## a-InGaZnO (In:Ga:Zn = 10:1:1), O atom (bonded to 2 In and 1 Zn; to 3 In and 1 Zn without the defect; 1.49 Å from the defect) at an O vacancy holding two H (charge +2; as one H on metal and a hydroxyl; the missing O was bonded to 3 In and 1 Zn; nearest metals In at 1.9 Å, In at 2.3 Å, Zn at 2.6 Å, In at 2.8 Å and In at 3.4 Å)
LAK on r2SCAN geometries results
remark: such values missed their lab check; a learned potential made the glass
quadrupole coupling C_Q of ¹⁷O: 2.39 MHz

## a-InGaZnO (In:Ga:Zn = 2:1:2), O atom (bonded to 1 In, 1 Ga and 1 Zn; 2.84 Å from the defect) at interstitial H (charge -1; as H on metal; nearest metals Zn at 1.7 Å, Zn at 1.7 Å, In at 2.7 Å, In at 3.2 Å and Zn at 3.4 Å)
r²SCAN results
remark: such values missed their lab check; a learned potential made the glass; usually not the lowest form at this charge
quadrupole coupling C_Q of ¹⁷O: 5.45 MHz
field-gradient asymmetry η: 0.82